[r2SCAN with a full core hole] InGaZnO4 in a low-density amorphous state at 4.75 g/cm³, O atom (neighbours Zn at 1.84 Å (which has 4 O), In at 2.04 Å (5 O), In at 2.05 Å (5 O)), sample 1, generated by quenching, no defect introduced, smeared by 1 eV, energy axis anchored to the peak position measured for ZnO (remark: such values missed their lab check; a learned potential made the glass): O K-edge onset energy (σ = 0.25 Mb) = 531.39 eV, O K-edge XAS centroid (528–548 eV) = 538.75 eV, photon energy of the 1st of 5 absorption maxima at the oxygen K edge = 533.0 eV, O K-edge NEXAFS peak energy (2nd peak out of 5) = 534.9 eV, O K-edge absorption peak energy (3rd of 5 peaks) = 537.0 eV, O K-edge NEXAFS peak position (4th of 5) = 540.1 eV
[r2SCAN with half a core hole] amorphous oxide with a metal composition of In:Ga:Zn = 3:1:2, O atom (neighbours Zn at 1.98 Å (which has 4 O), In at 2.16 Å (5 O), In at 2.17 Å (6 O), In at 2.59 Å (5 O)), sample 2, generated by quenching, no defect introduced, smeared by 1 eV, energy axis anchored to the peak position measured for ZnO (remark: such values missed their lab check; a learned potential made the glass): O K-edge onset energy (σ = 0.25 Mb) = 530.88 eV, O K-edge XAS centroid (528–548 eV) = 538.50 eV, photon energy of the 1st of 4 absorption maxima at the oxygen K edge = 532.5 eV, O K-edge NEXAFS peak energy (2nd peak out of 4) = 534.2 eV, O K-edge absorption peak energy (3rd of 4 peaks) = 536.8 eV, O K-edge NEXAFS peak position (4th of 4) = 545.5 eV
[r2SCAN with half a core hole] amorphous oxide with a metal composition of In:Ga:Zn = 2:1:2, O atom (neighbours Ga at 1.92 Å (which has 5 O), Ga at 2.05 Å (5 O), In at 2.40 Å (7 O), In at 2.44 Å (6 O)), sample 1, generated by quenching, no defect introduced, smeared by 1 eV, energy axis anchored to the peak position measured for ZnO (remark: such values missed their lab check; a learned potential made the glass): O K-edge onset energy (σ = 0.25 Mb) = 531.78 eV, O K-edge XAS centroid (528–548 eV) = 538.58 eV, photon energy of the 1st of 2 absorption maxima at the oxygen K edge = 534.3 eV, O K-edge NEXAFS peak energy (2nd peak out of 2) = 538.2 eV
[r2SCAN with a full core hole] amorphous oxide with a metal composition of In:Ga:Zn = 5:1:6, O atom (neighbours Ga at 1.83 Å (which has 4 O), Zn at 1.96 Å (4 O), In at 2.04 Å (5 O)), sample 1, generated by quenching, no defect introduced, smeared by 1 eV, energy axis anchored to the peak position measured for ZnO (remark: such values missed their lab check; a learned potential made the glass): O K-edge onset energy (σ = 0.25 Mb) = 532.12 eV, O K-edge XAS centroid (528–548 eV) = 538.59 eV, photon energy of the 1st of 2 absorption maxima at the oxygen K edge = 533.7 eV, O K-edge NEXAFS peak energy (2nd peak out of 2) = 537.1 eV
[LAK with a full core hole on r2SCAN geometries] amorphous indium-gallium oxide (3:1 In:Ga), O atom (neighbours Ga at 1.81 Å (which has 4 O), Ga at 1.99 Å (5 O), In at 2.10 Å (6 O)), sample 2, generated by quenching, no defect introduced, smeared by 1 eV, energy axis anchored to the peak position measured for ZnO (remark: such values missed their lab check; a learned potential made the glass): O K-edge onset energy (σ = 0.25 Mb) = 532.09 eV, O K-edge XAS centroid (528–548 eV) = 538.49 eV, photon energy of the 1st of 3 absorption maxima at the oxygen K edge = 534.8 eV, O K-edge NEXAFS peak energy (2nd peak out of 3) = 538.0 eV, O K-edge absorption peak energy (3rd of 3 peaks) = 540.0 eV
[r2SCAN with half a core hole] amorphous Ga2O3, O atom (neighbours Ga at 1.78 Å (which has 4 O), Ga at 1.78 Å (4 O); 3.63 Å from the defect) at an O vacancy (charge 0; the missing O was bonded to 3 Ga; nearest metals Ga at 1.3 Å, Ga at 1.7 Å, Ga at 2.4 Å, Ga at 3.3 Å and Ga at 3.7 Å), 1 eV broadening, energy scale calibrated to ZnO's measured peak (remark: such values missed their lab check; a learned potential made the glass): O K-edge onset energy (σ = 0.25 Mb) = 531.80 eV, O K-edge XAS centroid (528–548 eV) = 539.16 eV, photon energy of the 1st of 3 absorption maxima at the oxygen K edge = 535.7 eV, O K-edge NEXAFS peak energy (2nd peak out of 3) = 539.4 eV, O K-edge absorption peak energy (3rd of 3 peaks) = 543.5 eV
[LAK with a full core hole on r2SCAN geometries] amorphous oxide with a metal composition of In:Ga:Zn = 1:1:2, O atom (of a hydroxyl; neighbours Ga at 1.97 Å (which has 5 O), Zn at 2.10 Å (4 O), Zn at 2.21 Å (4 O); H at 0.971 Å; 0.97 Å from the defect) at interstitial H (charge +1; as a hydroxyl; nearest metals Ga at 2.3 Å, Zn at 2.4 Å, Zn at 2.5 Å, Zn at 2.6 Å and In at 3.1 Å), 1 eV line broadening, absolute energy scale set by the measured peak of ZnO (remark: such values missed their lab check; a learned potential made the glass): O K-edge onset energy (σ = 0.25 Mb) = 533.41 eV, O K-edge XAS centroid (528–548 eV) = 539.13 eV, photon energy of the 1st of 3 absorption maxima at the oxygen K edge = 535.4 eV, O K-edge NEXAFS peak energy (2nd peak out of 3) = 538.9 eV, O K-edge absorption peak energy (3rd of 3 peaks) = 542.4 eV
[r2SCAN with half a core hole] amorphous indium-gallium oxide (1:1 In:Ga), O atom (neighbours Ga at 1.90 Å (which has 4 O), Ga at 1.96 Å (4 O), In at 2.27 Å (5 O), In at 2.32 Å (5 O); 2.5 Å from the defect) at an O vacancy (charge +2; the missing O was bonded to 1 In and 2 Ga; nearest metals In at 2.1 Å, Ga at 2.2 Å, Ga at 2.3 Å, Ga at 2.7 Å and Ga at 3.2 Å), 1 eV line broadening, absolute energy scale set by the measured peak of ZnO (remark: such values missed their lab check; a learned potential made the glass; includes a lasting rearrangement of the glass): O K-edge onset energy (σ = 0.25 Mb) = 532.36 eV, O K-edge XAS centroid (528–548 eV) = 538.77 eV, photon energy of the 1st of 3 absorption maxima at the oxygen K edge = 535.7 eV, O K-edge NEXAFS peak energy (2nd peak out of 3) = 537.1 eV, O K-edge absorption peak energy (3rd of 3 peaks) = 538.9 eV